Calculated properties

r²SCAN+rVV10 run on TeO₂ with an amorphous structure, reaction Te-O + HF → Te-F + H-O of one molecule with one Te-O bond, at one typical 1.91 Å bond of the attacked TeO3 unit, leaving O shared by 2 Te with a bond angle of 131°, product-state values (remark: a learned potential made the glass; the molecule splits at another bond first; the attacked bond doesn't fully break) finished: Bader charge of the attacked Te = 2.40 e, Bader charge of the leaving O = -1.25 e, Bader charge of the molecule's F = -0.78 e, Bader charge of the transferred H = 0.64 e